Calculations on Si incorporated on the As sublattice (Si_As) (next to 4 Ga) in InGa₂P₂As (Pmm2, No. 25) (sublattice concentration 1/4) with r2SCAN yield a substitutional energy of 1.8 eV.

Calculations on MgZn₃S₃Te (P3m1, No. 156) with PBEsol yield a calculated widest gap in the density of states around EF of 0.313 eV and a calculated energy gap between occupied and unoccupied states of 0.313 eV.

Calculations on intermetallic VNi₃ (Pmmn, No. 59) with PBEsol yield a minimum optical phonon frequency ω_min at the Γ point (imaginary modes negative) of 152.9 cm⁻¹.

With MS-PBEl, we obtain for a neutral interstitial H atom (Hᵢ) in intermetallic Fe₈Al (I4/mmm, No. 139) (in the aluminum-rich limit, using a cell of 27 atoms) (remark: doubtful: it includes the strain energy of another functional's geometry) a formation energy E_f of 0.1 eV.

Calculations on the (001) surface plane of scandium indium oxide (Sc₄In₂O) (I4/mmm, No. 139) (thickness t = 7.5 Å) with PBEsol yield a γ_surf of 0.8 J/m2.

With r2SCAN, we obtain for the (100) surface of BaAgF5 (P-1) (8.3 Å film) a calculated bandgap energy of 1.3 eV.

Calculations on the (010) surface plane of barium bismuth sulfide (Ba₄Bi₂S) (C2/m, No. 12) (thickness t = 9.6 Å) with HSE06 yield an electron affinity (EA) of 1.9 eV.

Calculations on intermetallic MnAuZn₂ (100) (I4̄m2, No. 119) (thickness t = 6.0 Å) with PBEsol (remark: doubtful) yield a spin polarization around the Fermi energy of -22.91 %.

With r2SCAN+rVV10, we obtain for the (010) surface of sigma-Ni2P2O7 (P21/c) (4.9 Å film) (remark: not the ground state) an electron affinity (EA) of 5.2 eV.

With PBEsol, we obtain for a neutral Ir vacancy (V_Ir) in intermetallic MnIrCoAl (F4̄3m, No. 216) (periodic cell with 32 atoms) a density of electronic states g(E) within roughly 0.4 eV on either side of the Fermi level of 0.698 states/eV per atom, a spin polarization around the Fermi energy of 65.19 %, a M_tot per cell of 29.25 μB and a highest spin moment of any atom of 3.018 μB.

With PBEsol, we obtain for the (11-20) surface of SrPtZn (P63/mmc) (6.5 Å film) (remark: doubtful) a density of electronic states g(E) within roughly 0.2 eV on either side of the Fermi level of 0.424 states/eV per atom.

With LDA, we obtain for the (010) surface plane of hafnium zirconium titanium nitride (Hf₂ZrTiN₂) (Amm2, No. 38) (thickness t = 7.5 Å) a WF of 3.8 eV.

Calculations on Sb substituting for S (site 2 of 2) in Hf2TaS4Se2 (P-3m1) (1 in 16) with TM (remark: doubtful: it includes the strain energy of another functional's geometry) yield a substitutional energy of 3.1 eV.

Calculations on lanthanum scandium bismuth phosphide (La₂Sc₂Bi₂P) (I4/mmm, No. 139) with PET-MAD-S 1.6 (machine-learned potential) yield a G_Hill of 27.42 GPa, a VRH Young's modulus of 71.29 GPa, an elastic stiffness c11 of 134.1 GPa, an elastic stiffness c12 of 27.53 GPa, an elastic stiffness c13 of 19.84 GPa and an elastic stiffness c33 of 132.2 GPa.

Calculations on the (100) surface of CaRuB (P4/nmm) (9.9 Å film) with r2SCAN yield a ⟨dNN⟩ of 2.327 angstrom, a geometric slab thickness excluding atomic radii of 7.859 angstrom and a min. internuclear distance of 2.034 angstrom.

With r2SCAN, we obtain for ordered Sc₀.₆₂₅In₀.₃₇₅N (Pmmm, No. 47) a calculated widest gap in the density of states around EF of 1.169 eV and a calculated energy gap between occupied and unoccupied states of 1.169 eV.

Calculations on intermetallic Fe₃CoNi₈ (Cmmm, No. 65) with PBEsol yield a highest spin moment of any atom of 2.795 μB, a density of electronic states g(E) within roughly 0.4 eV on either side of the Fermi level of 0.835 states/eV per atom and a spin polarization around the Fermi energy of -57.36 %.

Calculations on intermetallic La₃Pt₃Ni (Imm2, No. 44) with PBEsol yield a formation energy from the elements of -0.9 eV/atom.

Calculations on P incorporated on the C sublattice (P_C) in titanium tantalum carbide (Ti₃TaC₂) (P6₃/mmc, No. 194) (sublattice concentration 1/16) with vdW-DF3-opt1 yield a density of electronic states g(E) within roughly 0.4 eV on either side of the Fermi level of 0.617 states/eV per atom.

Calculations on scandium iron silicide (ScFeSi) (P6̄2m, No. 189) with OFR2 yield a density of electronic states g(E) within roughly 0.4 eV on either side of the Fermi level of 0.695 states/eV per atom, a spin polarization around the Fermi energy of -11.10 % and a highest spin moment of any atom of 0.423 μB.

With HISS+SOC, we obtain for tin bismuth selenide (SnBiSe) (P3m1, No. 156) a calculated bandgap energy of 0.0 eV.

Calculations on a neutral Ta-on-W antisite defect (Ta_W) in tantalum niobium tungsten carbide (Ta₂NbWC₃) (R3m, No. 160) (periodic cell with 28 atoms) with PBEsol yield a density of electronic states g(E) within roughly 0.4 eV on either side of the Fermi level of 0.367 states/eV per atom.

With LDA, we obtain for Re incorporated on the Si sublattice (Re_Si) (site 1 of 2) in 4H-carborundum (sublattice concentration 1/16) (remark: doubtful) a M_tot per cell of 0.001 μB and a highest spin moment of any atom of 0.000 μB.

Calculations on intermetallic PtAuSn₄ (101) (P4/mmm, No. 123) (thickness t = 3.8 Å) with r2SCAN yield a WF of 4.4 eV.